Relaxed structures from a DFT study of these cases:
- the Mg-Mg pair (Mg on Cu's site) in Cu (Fm-3m); 108-site supercell
- Mg on Cu's site in Cu (Fm-3m); 108-site supercell

They can include metastable forms, forms that only their symmetry keeps from distorting, and reference structures, such as a clean host or a free molecule. Many lattices were held, and may come from another functional. Learned potentials proposed many of the starting structures, and made any amorphous part.

A supercell with Mg in place of Cu and Mg in place of Cu (106 Cu and 2 Mg atoms), relaxed in r2SCAN:
108
Lattice="0 0 10.7158 10.7158 0 0 0 10.7158 0" pbc="T T T"
Cu 0.028 0.038 0
Cu 3.583 -0.001 0
Mg 7.078 0.066 0
Cu 1.801 1.8 0
Cu 5.298 1.846 0
Cu 8.967 1.814 0
Cu 0.014 3.587 0
Cu 3.555 3.589 0
Cu 7.144 3.561 0
Cu 1.803 5.341 0
Cu 5.344 5.343 0
Cu 8.929 5.369 0
Cu 0.06 7.084 0
Cu 3.557 7.13 0
Cu 7.106 7.115 0
Cu 1.775 8.93 0
Cu 5.329 8.892 0
Mg 8.995 8.864 0
Cu 1.795 0.007 1.792
Cu 5.308 0.006 1.835
Cu 8.963 0.033 1.845
Cu 0.015 1.801 1.798
Cu 3.561 1.797 1.799
Cu 7.138 1.836 1.835
Cu 1.789 3.575 1.795
Cu 5.347 3.582 1.799
Cu 8.937 3.581 1.792
Cu 0.011 5.347 1.799
Cu 7.137 5.348 1.792
Cu 3.569 5.355 1.795
Cu 1.796 7.133 1.799
Cu 5.343 7.129 1.798
Cu 8.936 7.094 1.835
Cu 0.05 8.924 1.835
Cu 3.562 8.923 1.792
Cu 7.111 8.897 1.845
Cu 0.019 0.006 3.594
Cu 3.556 0.004 3.593
Cu 7.138 0.006 3.57
Cu 1.788 1.793 3.579
Cu 5.348 1.796 3.586
Cu 8.936 1.805 3.594
Cu 0.007 3.574 3.579
Cu 3.568 3.576 3.579
Cu 7.14 3.588 3.593
Cu 8.934 5.342 3.593
Cu 1.79 5.354 3.579
Cu 5.351 5.356 3.579
Cu 0.01 7.134 3.586
Cu 3.57 7.137 3.579
Cu 7.138 7.125 3.594
Cu 1.802 8.926 3.593
Cu 5.339 8.924 3.594
Cu 8.936 8.924 3.57
Cu 1.789 0.004 5.358
Cu 5.355 0.004 5.358
Cu 0.007 1.793 5.358
Cu 3.567 1.793 5.358
Cu 7.14 1.789 5.358
Cu 1.789 3.575 5.358
Cu 5.351 3.577 5.358
Cu 8.934 3.575 5.358
Cu 0.007 5.353 5.358
Cu 3.569 5.355 5.358
Cu 7.14 5.355 5.358
Cu 1.791 7.137 5.358
Cu 5.351 7.137 5.358
Cu 8.933 7.141 5.358
Cu 0.003 8.926 5.358
Cu 3.569 8.926 5.358
Cu 7.145 8.931 5.358
Cu 8.929 10.715 5.358
Cu 0.019 0.006 7.122
Cu 3.556 0.004 7.123
Cu 7.138 0.006 7.146
Cu 1.788 1.793 7.136
Cu 5.348 1.796 7.13
Cu 8.936 1.805 7.122
Cu 0.007 3.574 7.136
Cu 3.568 3.576 7.137
Cu 7.14 3.588 7.123
Cu 8.934 5.342 7.123
Cu 1.79 5.354 7.137
Cu 5.351 5.356 7.136
Cu 0.01 7.134 7.13
Cu 3.57 7.137 7.136
Cu 7.138 7.125 7.122
Cu 1.802 8.926 7.123
Cu 5.339 8.924 7.122
Cu 8.936 8.924 7.146
Cu 1.795 0.007 8.924
Cu 5.308 0.006 8.88
Cu 8.963 0.033 8.871
Cu 0.015 1.801 8.918
Cu 3.561 1.797 8.917
Cu 7.138 1.836 8.88
Cu 1.789 3.575 8.921
Cu 5.347 3.582 8.917
Cu 8.937 3.581 8.924
Cu 0.011 5.347 8.917
Cu 7.137 5.348 8.924
Cu 3.569 5.355 8.921
Cu 1.796 7.133 8.917
Cu 5.343 7.129 8.918
Cu 8.936 7.094 8.88
Cu 0.05 8.924 8.88
Cu 3.562 8.923 8.924
Cu 7.111 8.897 8.871

A supercell with Mg in place of Cu and Mg in place of Cu (106 Cu and 2 Mg atoms), relaxed in r2SCAN:
108
Lattice="0 0 10.7158 10.7158 0 0 0 10.7158 0" pbc="T T T"
Cu 0 0 0
Mg 3.587 0 0
Mg 7.129 0 0
Cu 1.751 1.821 0
Cu 8.965 1.821 0
Cu 5.358 1.871 0
Cu 0 3.599 0
Cu 3.555 3.581 0
Cu 7.161 3.581 0
Cu 1.784 5.358 0
Cu 5.358 5.358 0
Cu 8.932 5.358 0
Cu 0 7.117 0
Cu 3.555 7.135 0
Cu 7.161 7.135 0
Cu 5.358 8.845 0
Cu 1.751 8.895 0
Cu 8.965 8.895 0
Cu 1.751 0 1.821
Cu 8.965 0 1.821
Cu 0 1.798 1.798
Cu 3.567 1.828 1.828
Cu 7.149 1.828 1.828
Cu 1.78 3.583 1.796
Cu 5.358 3.593 1.802
Cu 8.936 3.583 1.796
Cu 0 5.358 1.793
Cu 3.566 5.358 1.79
Cu 7.15 5.358 1.79
Cu 1.78 7.133 1.796
Cu 5.358 7.122 1.802
Cu 8.936 7.133 1.796
Cu 0 8.918 1.798
Cu 3.567 8.888 1.828
Cu 7.149 8.888 1.828
Cu 5.358 0 1.871
Cu 0 0 3.599
Cu 3.555 0 3.581
Cu 7.161 0 3.581
Cu 1.78 1.796 3.583
Cu 5.358 1.802 3.593
Cu 8.936 1.796 3.583
Cu 0 3.578 3.578
Cu 3.567 3.59 3.59
Cu 7.149 3.59 3.59
Cu 1.78 5.358 3.578
Cu 5.358 5.358 3.582
Cu 8.936 5.358 3.578
Cu 0 7.138 3.578
Cu 3.567 7.126 3.59
Cu 7.149 7.126 3.59
Cu 1.78 8.92 3.583
Cu 5.358 8.914 3.593
Cu 8.936 8.92 3.583
Cu 1.784 0 5.358
Cu 5.358 0 5.358
Cu 8.932 0 5.358
Cu 0 1.793 5.358
Cu 3.566 1.79 5.358
Cu 7.15 1.79 5.358
Cu 1.78 3.578 5.358
Cu 5.358 3.582 5.358
Cu 8.936 3.578 5.358
Cu 0 5.358 5.358
Cu 3.566 5.358 5.358
Cu 7.15 5.358 5.358
Cu 1.78 7.138 5.358
Cu 5.358 7.134 5.358
Cu 8.936 7.138 5.358
Cu 0 8.923 5.358
Cu 3.566 8.925 5.358
Cu 7.15 8.925 5.358
Cu 0 0 7.117
Cu 3.555 0 7.135
Cu 7.161 0 7.135
Cu 1.78 1.796 7.133
Cu 5.358 1.802 7.122
Cu 8.936 1.796 7.133
Cu 0 3.578 7.138
Cu 3.567 3.59 7.126
Cu 7.149 3.59 7.126
Cu 1.78 5.358 7.138
Cu 5.358 5.358 7.134
Cu 8.936 5.358 7.138
Cu 0 7.138 7.138
Cu 3.567 7.126 7.126
Cu 7.149 7.126 7.126
Cu 1.78 8.92 7.133
Cu 5.358 8.914 7.122
Cu 8.936 8.92 7.133
Cu 5.358 0 8.845
Cu 1.751 0 8.895
Cu 8.965 0 8.895
Cu 0 1.798 8.918
Cu 3.567 1.828 8.888
Cu 7.149 1.828 8.888
Cu 1.78 3.583 8.92
Cu 5.358 3.593 8.914
Cu 8.936 3.583 8.92
Cu 0 5.358 8.923
Cu 3.566 5.358 8.925
Cu 7.15 5.358 8.925
Cu 1.78 7.133 8.92
Cu 5.358 7.122 8.914
Cu 8.936 7.133 8.92
Cu 0 8.918 8.918
Cu 3.567 8.888 8.888
Cu 7.149 8.888 8.888

A supercell with Mg in place of Cu and Mg in place of Cu (106 Cu and 2 Mg atoms), relaxed in r2SCAN:
108
Lattice="0 0 10.7158 10.7158 0 0 0 10.7158 0" pbc="T T T"
Cu 1.802 1.785 0.015
Cu 5.31 1.824 0.014
Cu 0.02 3.592 0.008
Cu 3.557 3.591 0.004
Cu 7.137 3.572 0.011
Cu 1.789 5.361 0.004
Cu 5.355 5.363 0.004
Cu 8.929 5.374 0.015
Cu 0.02 7.129 0.004
Cu 3.557 7.129 0.003
Cu 7.14 7.155 0.003
Cu 1.791 8.926 0.004
Cu 5.319 8.891 0.001
Cu 8.968 8.882 0.014
Cu 0 10.709 0.011
Cu 3.583 10.712 0.003
Mg 7.138 10.71 0.006
Cu 8.968 0.001 1.824
Cu 0.008 1.792 1.791
Cu 3.564 1.793 1.792
Cu 7.145 1.824 1.824
Cu 1.79 3.579 1.789
Cu 5.348 3.586 1.793
Cu 8.936 3.579 1.791
Cu 0.007 5.361 1.789
Cu 3.568 5.361 1.79
Cu 7.14 5.364 1.786
Cu 1.789 7.14 1.79
Cu 5.349 7.136 1.792
Cu 8.937 7.136 1.792
Cu 0.014 8.92 1.793
Cu 3.564 8.921 1.792
Cu 7.14 8.889 1.823
Cu 1.792 10.712 1.786
Cu 5.317 10.712 1.823
Cu 1.8 1.79 3.56
Cu 5.336 1.793 3.566
Cu 8.936 1.793 3.591
Cu 0.009 3.581 3.565
Cu 3.568 3.579 3.571
Cu 7.137 3.594 3.578
Cu 1.789 5.361 3.571
Cu 5.351 5.362 3.573
Cu 8.933 5.372 3.56
Cu 0.007 7.14 3.571
Cu 3.569 7.141 3.573
Cu 7.14 7.13 3.584
Cu 1.79 8.922 3.573
Cu 5.349 8.921 3.578
Cu 8.937 8.907 3.566
Cu 0.022 10.709 3.578
Cu 3.558 10.712 3.584
Cu 7.137 10.709 3.553
Cu 0.041 1.79 5.321
Cu 7.106 1.785 5.32
Cu 8.934 3.613 5.321
Cu 8.929 10.678 5.32
Cu 3.566 1.79 5.358
Cu 1.794 3.581 5.351
Cu 5.344 3.582 5.351
Cu 0.009 5.366 5.351
Cu 3.569 5.362 5.353
Cu 7.137 5.366 5.352
Cu 1.79 7.14 5.353
Cu 5.351 7.14 5.354
Cu 8.934 7.138 5.358
Cu 0.01 8.916 5.351
Cu 3.568 8.923 5.354
Cu 7.138 8.922 5.353
Cu 1.794 10.709 5.352
Cu 5.35 10.71 5.353
Cu 3.556 0.001 7.129
Cu 1.775 1.789 7.141
Cu 5.358 1.793 7.133
Mg 8.935 1.791 7.138
Cu 0.039 3.611 7.142
Cu 3.566 3.575 7.14
Cu 7.105 3.62 7.13
Cu 8.933 5.347 7.141
Cu 1.8 5.372 7.141
Cu 5.338 5.372 7.139
Cu 0.003 7.138 7.14
Cu 3.569 7.141 7.139
Cu 7.145 7.128 7.129
Cu 1.801 8.91 7.139
Cu 5.338 8.91 7.135
Cu 8.937 8.929 7.133
Cu 0.048 10.677 7.13
Cu 7.109 10.681 7.157
Cu 3.563 1.793 8.923
Cu 7.097 1.833 8.93
Cu 1.795 3.582 8.933
Cu 5.338 3.591 8.93
Cu 0.01 5.367 8.933
Cu 3.567 5.363 8.93
Cu 7.137 5.367 8.937
Cu 1.791 7.139 8.93
Cu 5.348 7.135 8.927
Cu 8.937 7.135 8.923
Cu 0.02 8.91 8.93
Cu 3.563 8.92 8.927
Cu 7.139 8.883 8.897
Cu 1.795 10.709 8.937
Cu 5.312 10.711 8.897
Cu 8.977 10.669 8.93
Cu 0.046 1.791 8.963
Cu 8.935 3.618 8.963
Cu 8.964 1.821 10.703
